PBEsol ΔSCF on r²SCAN+rVV10 geometries run on α-cristobalite SiO2(101) with 4.9 Q³ silanols/nm², surface O atom (bonded to Si, and to Al of the adsorbate; 0.3 Å below the adsorbate-free surface's top heavy atom) beside the adsorbed product of the step O-AlMe(OiPr)* + O3 → O-Al(OiPr)(CH2-OOOH)* (earlier: AlMe2(OiPr) monomer binds at O-H and loses Me as CH4), at a coverage of 0.61/nm² (remark: its lab check passed, but had no case like this; the product may have lower forms) finished: O 1s core-level binding energy (CLBE, from the surface's pre-adsorption vacuum level, aligned to one measured peak) = 536.95 eV, O 1s binding energy shift relative to the substrate peak = -0.99 eV